{"compound": "NaCl-type MgO with 4 Be substituted for Mg per 16 formula units", "system": "one quasi-random cell, (001) film clamped to the lattice of NbN, space group P1, pseudocubic axes a ≤ b, single domain at 0 K and fixed strain", "method": "r2SCAN+rVV10 with PBEsol's Born charges and ε∞", "remark": "not checked against measurements; the rock-salt cell is far from its ideal form; the film keeps a shear from its dopants' order; r2SCAN+rVV10 missed a lab check of how strain shifts anatase's soft mode; r2SCAN+rVV10 misses the rise in permittivity seen in real (Be,Mg)O films", "polarization induced by 1 MV/cm (normal to the film, in the softer sense) [μC/cm²]": 0.61, "energy density stored at 1 MV/cm (normal to the film, in the softer sense) [J/cm³]": 0.31}